Relaxed structures from a DFT study of a Si vacancy near the interface of SiO2 on the polar faces of 4H-SiC (model 3)

They can include metastable forms and reference structures, such as a clean host or a free molecule. Learned potentials proposed many of the starting structures, and made any amorphous part.

A periodic cell (C91H8O62Si118, charge +1, net moment 1 μB), relaxed in r2SCAN:
279
Lattice="11.0972 0 0 -0.4268 11.089 0 -0.2774 0.1456 26.3739" pbc="T T T"
C 4.12 4.5 0.6
C 3.273 7.487 0.58
C 0.038 0.052 0.742
C 8.031 0.79 0.667
C 5.027 1.525 0.694
C 1.958 2.183 0.749
C 10.127 3.011 0.725
C 7.131 3.766 0.67
C 1.152 5.22 0.741
C 5.509 9.647 0.672
C 9.295 5.965 0.789
C 6.311 6.709 0.755
C 0.331 8.17 0.787
C 8.509 8.986 0.817
C 2.414 10.409 0.837
Si 3.715 2.752 1.226
Si 9.771 1.261 1.267
Si 6.735 2.027 1.301
Si 0.724 3.496 1.329
Si 8.845 4.24 1.314
Si 5.847 4.982 1.299
Si 2.863 5.74 1.257
Si 8.027 7.203 1.335
Si 5.011 7.941 1.292
Si 4.188 10.883 1.275
Si -0.107 6.454 1.361
Si 2.027 8.655 1.367
Si 10.228 9.445 1.399
Si 7.172 10.185 1.364
Si 1.624 0.542 1.614
C 9.727 1.269 3.196
C 6.725 2.015 3.196
C 3.722 2.754 3.161
C 0.744 3.492 3.226
C 8.85 4.23 3.213
C 5.857 4.973 3.193
C 2.883 5.723 3.175
C -0.1 6.452 3.249
C 8.013 7.209 3.227
C 5.008 7.933 3.195
C 7.163 10.156 3.239
C 4.168 10.88 3.196
C 2.038 8.657 3.258
C 10.174 9.418 3.281
C 1.612 0.535 3.407
Si 6.3 0.291 3.843
Si 8.437 2.502 3.83
Si 5.436 3.248 3.814
Si 2.457 3.993 3.819
Si 7.572 5.467 3.835
Si 4.582 6.207 3.827
Si 6.72 8.425 3.845
Si 3.343 1.039 3.877
Si 0.308 1.784 3.898
Si 10.56 4.728 3.852
Si 1.609 6.934 3.865
Si 9.721 7.688 3.872
Si 3.742 9.159 3.855
Si 0.766 9.875 3.937
Si 8.877 10.645 3.867
C 6.301 0.282 5.742
C 8.435 2.501 5.735
C 5.442 3.242 5.722
C 2.462 3.984 5.731
C 7.572 5.462 5.742
C 4.586 6.2 5.732
C 6.718 8.416 5.747
C 3.329 1.029 5.77
C 0.316 1.773 5.782
C 10.566 4.728 5.752
C 1.612 6.932 5.766
C 9.712 7.682 5.769
C 3.74 9.156 5.757
C 0.759 9.883 5.815
C 8.866 10.636 5.766
Si 6.726 2.009 6.348
Si 1.608 0.536 6.39
Si 9.709 1.273 6.381
Si 3.742 2.757 6.363
Si 0.753 3.501 6.369
Si 8.859 4.23 6.358
Si 5.861 4.966 6.356
Si 2.89 5.701 6.374
Si -0.1 6.453 6.378
Si 8 7.187 6.371
Si 5.013 7.917 6.374
Si 2.041 8.651 6.404
Si 10.139 9.4 6.404
Si 7.155 10.137 6.372
Si 4.173 10.876 6.377
C 6.726 2.002 8.238
C 1.6 0.532 8.287
C 9.71 1.267 8.267
C 3.736 2.744 8.254
C 0.757 3.501 8.261
C 8.867 4.232 8.254
C 5.855 4.958 8.259
C 2.888 5.694 8.28
C -0.097 6.464 8.273
C 8.001 7.185 8.267
C 5.008 7.903 8.274
C 2.037 8.651 8.301
C 10.138 9.401 8.3
C 7.156 10.126 8.271
C 4.168 10.865 8.264
Si 8.004 0.767 8.881
Si 5.016 1.509 8.862
Si 2.032 2.264 8.886
Si 10.15 2.989 8.873
Si 7.149 3.731 8.852
Si 4.15 4.447 8.914
Si 1.173 5.228 8.888
Si 9.295 5.969 8.878
Si 6.3 6.678 8.894
Si 3.304 7.409 8.929
Si 0.326 8.184 8.935
Si 8.439 8.898 8.926
Si 5.448 9.625 8.887
Si 2.459 10.383 8.901
Si 10.554 11.128 8.916
C 5.023 1.487 10.745
C 7.158 3.731 10.728
C 8 0.758 10.773
C 2.014 2.268 10.785
C 10.161 2.986 10.772
C 1.157 5.245 10.786
C 9.313 5.98 10.77
C 6.301 6.66 10.793
C 5.45 9.596 10.778
C 2.458 10.394 10.797
C 10.541 11.135 10.829
C 4.131 4.411 10.858
C 3.286 7.388 10.858
C 0.332 8.209 10.863
C 8.451 8.887 10.851
Si 6.723 2.013 11.339
Si 8.881 4.242 11.291
Si 1.583 0.546 11.388
Si 9.678 1.284 11.433
Si 0.76 3.537 11.375
Si 5.864 4.925 11.384
Si -0.096 6.489 11.449
Si 5.01 7.871 11.418
Si 7.152 10.114 11.41
Si 4.194 10.847 11.363
Si 3.726 2.634 11.469
Si 2.838 5.642 11.472
Si 8.012 7.144 11.451
Si 2.047 8.689 11.475
Si 10.146 9.432 11.519
C 8.926 4.264 13.104
C 6.752 2.006 13.173
C 5.851 4.931 13.227
C 4.216 10.88 13.234
C 1.62 0.646 13.261
C 0.822 3.648 13.306
C 4.977 7.821 13.302
C 7.141 10.092 13.293
C 9.672 1.332 13.377
C -0.071 6.538 13.396
C 8.03 7.117 13.388
C 2.086 8.748 13.405
C 2.728 5.499 13.465
C 10.178 9.499 13.504
Si 3.414 1.137 13.667
Si 6.333 0.325 13.801
Si 0.303 1.853 13.84
Si 8.364 2.671 13.887
Si 10.47 4.844 13.882
Si 7.578 5.284 13.92
Si 4.572 6.048 13.937
Si 6.71 8.321 13.883
C 1.947 4.296 14.016
Si 1.633 7.049 14.044
Si 9.708 7.734 14.035
Si 3.852 9.176 13.964
Si 8.79 10.675 14.025
Si 0.849 10.068 14.062
Si 5.852 3.307 14.205
C 7.412 3.785 15.199
O 3.497 1.137 15.319
O 2.075 3.972 15.318
O 6.425 0.515 15.421
O 0.192 2.023 15.454
O 10.179 4.832 15.502
O 4.782 5.906 15.535
H 9.7 7.681 15.517
O 6.654 8.203 15.509
O 1.968 7.301 15.635
O 4.223 9.225 15.591
O 1.164 10.44 15.674
O 8.46 10.69 15.656
H 7.453 3.79 16.282
Si 1.159 2.887 16.396
Si 2.585 0.416 16.469
Si 5.502 8.75 16.518
Si 7.1 11.087 16.485
Si 10.532 5.05 17.066
Si 4.615 6.037 17.126
O 2.001 1.786 17.182
Si 1.883 6.866 17.201
O 0.428 6.262 17.254
O 6.303 9.922 17.309
O 7.894 1.203 17.471
O 0.306 3.731 17.455
O 3.063 5.808 17.506
O 5.053 7.558 17.516
O 2.835 10.762 17.727
O 5.48 4.905 17.843
O 9.355 5.5 18.072
O 1.919 7.914 18.419
Si 7.599 1.693 18.964
O 7.068 3.22 18.981
Si 5.765 4.142 19.238
Si 2.642 10.634 19.347
O 10.564 7.708 19.396
Si 9.668 6.338 19.473
O 6.503 0.741 19.695
O 4.512 3.225 19.674
Si 0.957 8.314 19.688
O 1.201 9.93 19.704
O 8.999 1.607 19.771
O 3.862 9.678 19.853
O 3.095 1.01 20.045
O 8.222 6.763 20.024
O 10.473 5.25 20.378
O 6.061 5.259 20.36
O 5.895 7.918 20.461
Si 3.865 2.232 20.789
Si 6.808 6.626 20.792
Si 4.788 8.981 20.994
O 1.381 7.754 21.154
Si 6.277 0.642 21.314
Si 9.064 1.709 21.381
O 5.026 1.577 21.712
O 5.584 10.193 21.734
O 2.922 3.1 21.758
O 9.425 3.218 21.778
Si 10.361 4.525 21.824
O 10.133 0.679 22.003
O 7.613 1.268 21.98
O 3.833 8.165 22.001
O 2.752 5.75 22.061
Si 2.476 7.336 22.278
O 7.121 6.487 22.376
O 0.685 4.16 22.463
Si 2.285 4.302 22.625
O 9.623 5.577 22.777
O 8.746 9.649 23.254
Si 8.248 6.036 23.439
Si 9.508 11.07 23.442
O 2.034 7.635 23.842
O -0.118 11.026 24.107
O 2.695 4.236 24.203
O 8.689 7.296 24.332
Si 8.07 8.757 24.426
O 9.039 0.843 24.464
O 7.73 4.945 24.482
O 6.463 8.628 24.523
O 5.264 4.119 24.606
O 7.16 2.445 24.659
O 3.971 9.125 24.678
O 5.967 11.116 24.66
O 4.089 6.42 24.751
Si 3.178 7.747 25.042
Si 3.917 4.838 25.106
Si 7.6 1.002 25.187
Si 6.75 3.886 25.189
Si 5.395 9.685 25.188
Si 0.827 0.392 25.558
O 1.369 1.966 25.702
O 8.545 9.458 25.795
O 1.748 10.543 25.786
H 4.757 1.651 25.968
H 9.883 3.179 26
H 0.82 5.359 26.015
H 6.053 6.853 26.033
H 9.054 6.125 26.074
H 0.052 8.326 26.063

A periodic cell (C91H8O62Si118), relaxed in r2SCAN:
279
Lattice="11.0972 0 0 -0.4268 11.089 0 -0.2774 0.1456 26.3739" pbc="T T T"
C 4.134 4.496 0.6
C 3.289 7.481 0.583
C 0.053 0.046 0.733
C 8.045 0.783 0.659
C 5.043 1.519 0.69
C 1.974 2.179 0.739
C 10.144 3.005 0.714
C 7.141 3.754 0.674
C 1.17 5.216 0.735
C 6.328 6.704 0.748
C 5.521 9.641 0.666
C 9.313 5.96 0.778
C 0.349 8.166 0.78
C 8.525 8.979 0.809
C 2.428 10.404 0.827
Si 3.731 2.748 1.224
Si 9.787 1.256 1.26
Si 6.751 2.018 1.304
Si 0.741 3.491 1.322
Si 8.862 4.235 1.305
Si 5.862 4.977 1.298
Si 2.88 5.736 1.261
Si 8.047 7.198 1.33
Si 5.029 7.935 1.291
Si 4.203 10.878 1.273
Si -0.089 6.449 1.356
Si 2.044 8.652 1.365
Si 10.246 9.439 1.394
Si 7.188 10.178 1.358
Si 1.64 0.537 1.605
C 9.75 1.265 3.187
C 6.748 2.01 3.191
C 3.745 2.752 3.153
C 0.768 3.489 3.216
C 8.876 4.227 3.201
C 5.88 4.973 3.186
C 2.905 5.723 3.172
C -0.076 6.45 3.241
C 8.039 7.208 3.218
C 5.032 7.932 3.19
C 7.186 10.153 3.231
C 4.19 10.878 3.189
C 2.061 8.656 3.252
C 10.198 9.415 3.272
C 1.636 0.533 3.396
Si 6.323 0.288 3.842
Si 8.462 2.5 3.825
Si 5.461 3.247 3.809
Si 2.481 3.992 3.816
Si 10.587 4.727 3.848
Si 7.6 5.467 3.825
Si 4.606 6.206 3.826
Si 6.747 8.422 3.841
Si 3.367 1.037 3.872
Si 0.333 1.782 3.893
Si 1.631 6.934 3.864
Si 9.749 7.685 3.871
Si 3.765 9.158 3.853
Si 0.789 9.875 3.934
Si 8.902 10.641 3.863
C 6.33 0.283 5.737
C 8.468 2.501 5.724
C 5.476 3.246 5.708
C 2.491 3.987 5.72
C 10.6 4.728 5.744
C 7.61 5.466 5.722
C 4.616 6.204 5.726
C 6.752 8.414 5.738
C 3.768 9.159 5.75
C 3.359 1.031 5.757
C 0.349 1.772 5.773
C 1.638 6.937 5.758
C 9.75 7.681 5.766
C 0.789 9.885 5.806
C 8.897 10.631 5.757
Si 6.757 2.013 6.344
Si 8.893 4.233 6.348
Si 5.903 4.973 6.342
Si 1.642 0.535 6.389
Si 9.742 1.269 6.372
Si 3.776 2.761 6.351
Si 0.786 3.5 6.371
Si 2.915 5.707 6.37
Si -0.065 6.449 6.389
Si 8.04 7.186 6.368
Si 5.045 7.923 6.369
Si 2.069 8.655 6.405
Si 10.174 9.399 6.41
Si 7.186 10.135 6.368
Si 4.2 10.88 6.376
C 9.747 1.259 8.246
C 6.763 2.011 8.229
C 3.778 2.759 8.227
C 8.907 4.238 8.23
C 5.912 4.975 8.229
C 1.642 0.53 8.279
C 0.793 3.492 8.259
C 2.916 5.707 8.262
C -0.054 6.453 8.287
C 8.054 7.187 8.257
C 5.047 7.92 8.26
C 2.068 8.657 8.296
C 10.182 9.4 8.305
C 7.189 10.125 8.259
C 4.196 10.876 8.258
Si 7.203 3.744 8.848
Si 8.041 0.767 8.863
Si 5.047 1.521 8.857
Si 2.084 2.259 8.878
Si 10.168 2.984 8.854
Si 4.204 4.479 8.862
Si 1.216 5.211 8.917
Si 9.338 5.96 8.899
Si 6.348 6.702 8.874
Si 3.343 7.425 8.92
Si 8.478 8.901 8.924
Si 5.476 9.646 8.89
Si 2.494 10.381 8.917
Si -0.498 11.133 8.92
Si 0.367 8.172 8.956
C 8.033 0.755 10.741
C 5.042 1.524 10.734
C 10.17 2.963 10.722
C 7.228 3.75 10.726
C 4.221 4.486 10.74
C 2.1 2.259 10.763
C 1.215 5.183 10.838
C 9.363 5.963 10.797
C 6.365 6.715 10.756
C 3.337 7.415 10.826
C 8.492 8.896 10.839
C 5.47 9.646 10.78
C 2.491 10.381 10.82
C -0.499 11.142 10.831
C 0.377 8.174 10.885
Si 6.758 2.018 11.288
Si 0.773 3.427 11.322
Si 5.938 4.984 11.319
Si 1.653 0.551 11.42
Si 9.698 1.271 11.424
Si 3.807 2.788 11.402
Si 8.959 4.229 11.371
Si 2.94 5.663 11.446
Si 5.057 7.913 11.395
Si 7.184 10.126 11.397
Si 4.2 10.9 11.402
Si -0.038 6.432 11.504
Si 8.072 7.154 11.461
Si 2.09 8.664 11.512
Si 10.19 9.426 11.505
O 0.639 3.198 12.95
C 6.742 2.015 13.105
C 5.965 5.016 13.143
C 9.043 4.236 13.223
C 1.66 0.609 13.304
C 5.057 7.903 13.272
C 7.161 10.112 13.278
C 4.195 10.953 13.299
C 9.635 1.283 13.371
C 3.784 2.957 13.365
C 2.997 5.499 13.38
C 0.015 6.46 13.424
C 8.096 7.124 13.399
C 10.2 9.482 13.442
C 2.128 8.67 13.476
Si 6.345 0.348 13.789
Si 0.275 1.802 13.82
Si 3.375 1.162 13.935
Si 8.319 2.651 13.892
Si 5.717 3.35 13.921
Si 7.64 5.275 13.943
Si 4.727 6.155 13.881
Si 6.778 8.352 13.874
C 3.202 4.155 14.014
Si 9.792 7.728 14.036
Si 3.876 9.196 13.985
Si 0.842 10.003 14.046
Si 8.804 10.651 14.001
Si 1.731 6.885 14.099
Si 10.49 4.916 14.244
C 7.192 3.731 15.144
O 0.582 4.183 15.191
O 6.468 0.548 15.406
O 4.875 6.045 15.499
H 9.804 7.854 15.505
O 6.701 8.243 15.501
O 3.368 1.01 15.562
O 9.617 5.43 15.595
O 4.236 9.185 15.615
O 8.49 10.686 15.646
O 1.672 7.059 15.739
O 0.929 10.373 15.676
Si 0.305 2.722 15.974
H 7.198 3.728 16.229
Si 2.183 0.445 16.508
Si 5.537 8.739 16.52
Si 7.127 11.088 16.47
O 1.274 1.769 16.881
O 10.259 3.3 17.03
Si 10.145 4.945 17.063
Si 4.639 6.056 17.087
Si 1.713 6.53 17.275
O 6.316 9.936 17.299
O 7.92 1.192 17.474
O 0.481 5.538 17.541
O 3.112 5.765 17.491
O 5.109 7.556 17.542
O 5.484 4.898 17.812
O 2.4 10.909 17.836
O 9.125 5.589 18.138
O 1.671 7.671 18.436
Si 7.592 1.697 18.951
O 7.011 3.203 18.987
Si 5.689 4.112 19.206
Si 2.462 10.616 19.42
Si 9.51 6.316 19.542
O 10.393 7.684 19.464
O 4.43 3.169 19.615
O 6.504 0.724 19.673
Si 0.822 8.178 19.732
O 8.978 1.641 19.789
O 3.769 9.688 19.77
O 1.111 9.782 19.816
O 2.968 0.965 20.181
O 8.098 6.753 20.171
O 5.938 5.206 20.372
O 10.347 5.189 20.375
O 5.732 7.857 20.517
Si 3.809 2.221 20.789
Si 6.655 6.572 20.855
Si 4.659 8.995 20.953
O 1.224 7.599 21.206
Si 6.245 0.635 21.281
Si 9.038 1.684 21.396
O 5.017 1.603 21.677
O 5.487 10.193 21.683
O 2.898 3.117 21.768
Si 10.308 4.51 21.84
O 9.42 3.167 21.868
O 10.118 0.643 21.986
O 7.588 1.214 21.981
O 3.646 8.271 21.973
O 2.787 5.758 22.101
Si 2.388 7.321 22.3
O 6.961 6.405 22.446
O 0.663 4.226 22.465
Si 2.269 4.318 22.637
O 9.535 5.567 22.758
O 8.751 9.63 23.249
Si 8.169 6.013 23.443
Si 9.51 11.052 23.433
O 1.997 7.609 23.883
O -0.115 11.023 24.099
O 2.679 4.233 24.217
O 8.644 7.279 24.309
Si 8.06 8.749 24.418
O 9.036 0.827 24.451
O 7.725 4.931 24.526
O 6.454 8.634 24.511
O 5.257 4.098 24.609
O 7.159 2.433 24.653
O 4.091 6.412 24.747
O 3.965 9.112 24.675
O 5.957 11.113 24.658
Si 3.175 7.734 25.05
Si 3.915 4.831 25.107
Si 7.601 0.991 25.18
Si 6.74 3.864 25.201
Si 5.387 9.681 25.184
Si 0.838 0.386 25.55
O 1.382 1.959 25.691
O 8.554 9.442 25.784
O 1.76 10.539 25.775
H 4.774 1.646 25.964
H 9.901 3.173 25.989
H 0.843 5.357 26.009
H 6.068 6.848 26.027
H 9.074 6.122 26.063
H 0.073 8.323 26.056

A periodic cell (C91H8O62Si118), relaxed in r2SCAN:
279
Lattice="11.0972 0 0 -0.4268 11.089 0 -0.2774 0.1456 26.3739" pbc="T T T"
C 4.13 4.486 0.599
C 3.284 7.472 0.587
C 0.048 0.038 0.738
C 8.042 0.774 0.662
C 5.039 1.51 0.691
C 1.97 2.169 0.742
C 10.139 2.997 0.717
C 7.139 3.747 0.675
C 1.165 5.207 0.737
C 5.518 9.632 0.67
C 9.309 5.952 0.782
C 6.324 6.696 0.752
C 0.344 8.158 0.783
C 8.521 8.97 0.812
C 2.425 10.395 0.832
Si 3.726 2.739 1.225
Si 9.783 1.248 1.264
Si 6.747 2.01 1.304
Si 0.737 3.483 1.324
Si 8.858 4.227 1.309
Si 5.858 4.969 1.298
Si 2.875 5.727 1.262
Si 8.042 7.19 1.334
Si 5.024 7.927 1.296
Si 4.199 10.869 1.276
Si -0.094 6.441 1.359
Si 2.039 8.643 1.37
Si 10.241 9.431 1.398
Si 7.185 10.17 1.362
Si 1.636 0.529 1.61
C 9.744 1.257 3.191
C 6.741 2.003 3.192
C 3.738 2.745 3.155
C 0.761 3.481 3.218
C 8.869 4.22 3.204
C 5.872 4.966 3.187
C 2.898 5.715 3.173
C -0.082 6.443 3.244
C 8.032 7.202 3.221
C 5.024 7.925 3.194
C 7.179 10.146 3.234
C 4.183 10.87 3.192
C 2.054 8.648 3.257
C 10.192 9.407 3.276
C 1.629 0.525 3.4
Si 6.315 0.28 3.844
Si 8.454 2.491 3.827
Si 5.454 3.24 3.809
Si 2.474 3.984 3.818
Si 7.592 5.46 3.826
Si 4.597 6.199 3.829
Si 6.739 8.415 3.844
Si 3.359 1.03 3.875
Si 0.327 1.774 3.896
Si 10.581 4.719 3.851
Si 1.625 6.926 3.869
Si 9.743 7.677 3.875
Si 3.757 9.152 3.858
Si 0.782 9.867 3.939
Si 8.894 10.632 3.866
C 6.319 0.276 5.739
C 8.457 2.493 5.726
C 5.466 3.24 5.708
C 2.482 3.981 5.722
C 10.592 4.72 5.745
C 7.598 5.461 5.721
C 4.603 6.199 5.73
C 6.74 8.408 5.741
C 3.349 1.026 5.761
C 0.34 1.765 5.775
C 1.629 6.931 5.764
C 9.743 7.672 5.77
C 3.758 9.155 5.757
C 0.78 9.878 5.812
C 8.888 10.622 5.759
Si 6.745 2.005 6.345
Si 8.882 4.228 6.344
Si 5.89 4.968 6.341
Si 1.632 0.529 6.395
Si 9.732 1.26 6.371
Si 3.767 2.756 6.353
Si 0.778 3.493 6.373
Si 2.902 5.7 6.377
Si -0.073 6.439 6.395
Si 8.03 7.181 6.367
Si 5.033 7.919 6.374
Si 2.059 8.649 6.414
Si 10.165 9.392 6.415
Si 7.174 10.129 6.371
Si 4.19 10.876 6.384
C 9.737 1.25 8.242
C 6.746 2.003 8.231
C 3.768 2.756 8.227
C 8.892 4.235 8.221
C 5.895 4.973 8.227
C 1.631 0.525 8.285
C 0.783 3.482 8.259
C 2.899 5.699 8.274
C -0.06 6.441 8.295
C 8.042 7.184 8.254
C 5.031 7.919 8.267
C 2.056 8.651 8.308
C 10.173 9.393 8.311
C 7.176 10.121 8.261
C 4.182 10.875 8.27
Si 10.157 2.979 8.841
Si 7.186 3.739 8.834
Si 8.032 0.763 8.859
Si 5.028 1.521 8.871
Si 2.079 2.255 8.883
Si 4.188 4.473 8.867
Si 1.2 5.188 8.939
Si 9.326 5.957 8.89
Si 6.336 6.702 8.87
Si 3.329 7.415 8.93
Si 8.466 8.899 8.924
Si 5.462 9.647 8.898
Si 2.48 10.378 8.929
Si -0.508 11.128 8.925
Si 0.355 8.161 8.966
C 8.021 0.754 10.735
C 10.135 2.958 10.694
C 7.198 3.749 10.702
C 4.202 4.483 10.746
C 6.352 6.72 10.749
C 5.022 1.53 10.76
C 2.114 2.244 10.759
C 9.348 5.963 10.781
C 3.324 7.404 10.839
C 8.478 8.899 10.837
C 5.454 9.655 10.792
C 2.477 10.374 10.838
C -0.508 11.143 10.84
C 1.2 5.145 10.879
C 0.362 8.157 10.898
Si 6.75 2.017 11.283
Si 8.922 4.229 11.322
Si 5.919 4.989 11.3
Si 1.649 0.556 11.431
Si 9.681 1.279 11.415
Si 3.797 2.798 11.435
Si 0.739 3.337 11.398
Si 8.061 7.154 11.447
Si 5.048 7.92 11.398
Si 7.176 10.134 11.399
Si 4.179 10.904 11.431
Si 2.924 5.655 11.46
Si -0.053 6.404 11.515
Si 2.077 8.656 11.519
Si 10.178 9.42 11.509
C 6.748 2.013 13.095
C 5.934 5.027 13.118
C 8.968 4.248 13.15
C 1.618 0.703 13.332
C 5.069 7.938 13.274
C 7.179 10.151 13.277
C 4.168 10.97 13.34
C 9.685 1.358 13.38
C 3.826 2.954 13.413
C 3.001 5.591 13.381
C -0.008 6.387 13.446
C 8.083 7.13 13.382
C 10.189 9.47 13.449
Si 0.321 2.135 13.477
C 2.108 8.687 13.465
Si 6.336 0.363 13.792
Si 8.316 2.663 13.869
Si 5.718 3.346 13.877
Si 7.6 5.288 13.89
Si 4.729 6.195 13.857
Si 6.793 8.39 13.859
Si 3.323 1.185 13.983
Si 9.78 7.69 14.038
Si 3.866 9.205 14.001
Si 0.814 10.028 14.032
Si 8.84 10.706 14.002
C 3.062 4.175 14.054
Si 1.702 6.899 14.089
Si 10.428 4.753 14.163
O 0.238 3.414 14.529
C 7.198 3.753 15.111
O 2.69 4.077 15.205
O 6.462 0.58 15.408
O 4.879 6.022 15.479
H 9.764 7.751 15.513
O 6.74 8.284 15.483
O 3.204 1.05 15.611
O 9.863 5.154 15.648
O 4.253 9.177 15.629
O 8.499 10.734 15.639
O 1.713 7.048 15.731
O 0.958 10.214 15.668
H 7.194 3.753 16.196
Si 2.096 0.312 16.543
Si 5.583 8.767 16.512
Si 7.139 11.131 16.46
O 0.932 1.362 16.987
Si 4.729 6.076 17.081
Si 10.298 4.856 17.172
Si 1.79 6.53 17.268
O 6.344 9.972 17.293
O 7.916 1.24 17.466
O 10.34 3.271 17.493
O 0.688 5.39 17.492
O 5.241 7.559 17.529
O 3.22 5.871 17.563
O 5.555 4.889 17.788
O 2.462 10.811 17.817
O 9.287 5.738 18.079
Si 0.447 2.367 18.209
O 1.611 7.673 18.413
Si 7.596 1.703 18.957
O 7.051 3.22 19.041
Si 5.711 4.121 19.201
Si 2.52 10.586 19.411
Si 9.544 6.37 19.546
O 4.45 3.172 19.586
O 10.389 7.759 19.553
O 6.509 0.727 19.672
Si 0.842 8.195 19.749
O 8.995 1.594 19.776
O 3.81 9.647 19.775
O 1.156 9.792 19.839
O 3.047 0.943 20.148
O 8.098 6.719 20.139
O 5.913 5.224 20.366
O 10.373 5.217 20.357
O 5.78 7.874 20.538
Si 3.837 2.224 20.765
Si 6.67 6.564 20.855
Si 4.695 8.993 20.977
O 1.28 7.589 21.198
Si 6.261 0.649 21.284
Si 9.066 1.674 21.387
O 5.046 1.635 21.674
O 2.913 3.109 21.742
O 5.499 10.212 21.698
O 9.459 3.165 21.817
Si 10.338 4.515 21.813
O 10.131 0.63 21.992
O 7.61 1.228 21.973
O 3.691 8.261 22
O 2.83 5.749 22.103
Si 2.428 7.31 22.304
O 0.69 4.235 22.445
O 6.987 6.381 22.44
Si 2.295 4.309 22.621
O 9.556 5.553 22.747
O 8.746 9.62 23.251
Si 8.192 5.993 23.441
Si 9.509 11.039 23.439
O 2.007 7.598 23.88
O -0.118 11.005 24.107
O 2.697 4.213 24.204
O 8.652 7.265 24.306
Si 8.06 8.733 24.42
O 9.036 0.819 24.453
O 7.753 4.906 24.521
O 6.454 8.616 24.516
O 5.271 4.106 24.607
O 7.151 2.419 24.657
O 3.965 9.105 24.683
O 5.963 11.097 24.659
O 4.091 6.405 24.754
Si 3.919 4.821 25.105
Si 3.174 7.726 25.055
Si 7.601 0.98 25.183
Si 6.749 3.857 25.201
Si 5.389 9.669 25.189
Si 0.835 0.375 25.556
O 1.377 1.949 25.694
O 8.552 9.428 25.786
O 1.757 10.529 25.78
H 4.769 1.636 25.966
H 9.896 3.165 25.992
H 0.837 5.349 26.011
H 6.064 6.842 26.031
H 9.068 6.115 26.067
H 0.07 8.316 26.059
